Simulation summary

* HfTe3 (hafnium tritelluride), 2D slab: DFT-PBEsol (remark: doubtful: the k-mesh, or the interpolation on it, may be too coarse) lowest optical-branch frequency at the BZ center (negative for an imaginary mode) -100.5 cm-1
* CsCl-type ruthenium monoaluminide, -1.2% uniaxial strain along [110]: DFT-PBE lowest optical-branch frequency at the BZ center (negative for an imaginary mode) 301.1 cm-1